1. [Pt(C2H3O2)(OH)(H2O)2] in aqueous solution, square planar, singlet, ligand bound by 1 carboxyl O; ligand, in any protonation state: acetate: B3LYP-D4/C-PCM with 12 explicit outer waters mean bond length from Pt to the ligand's carboxyl O 2.061 Å, mean bond length from Pt to hydroxide 2.012 Å, mean bond length from Pt to water 2.045 Å, number of hydrogen bonds donated to the outer waters 3, number of hydrogen bonds accepted from the outer waters 4
2. hexagonal La2O3 (space group P-3m1), Fe on La's site: r2SCAN meta-GGA local moment on the Fe atom (charge -2, in its PAW sphere) 3.02 μB, local moment on the Fe atom (charge -3, in its PAW sphere) 2.65 μB
3. N2H4(ad) → 2 NH2(ad) on Mo(321) ((CH3)3CN precoverage: 3.0 nm⁻²), 1.67 nm² cell: harmonic transition-state theory on rev-vdW-DF2 (remark: this method missed its lab check on clean surfaces' barriers; the layer has a lower arrangement that the search missed; the layer rearranges into a higher form than its reference, and a lower one may exist; the search may have missed a lower arrangement of the layer; any barrier to entering the layer is left out) log10 of the reaction probability per collision from the gas (300 °C, if the layer doesn't block it) 0.0
4. monoclinic HfO2, point defect Cu_i, charge +1: r2SCAN + T-matrix (remark: not checked against measurements; the defect's scattering is probably a little low; a charged defect's resonance can depend on the cell's size; the host's anharmonic force constants fit less well than usual) lowest resonant phonon-scattering frequency (sharp or broad, from the scattering phase shifts) 1.5 THz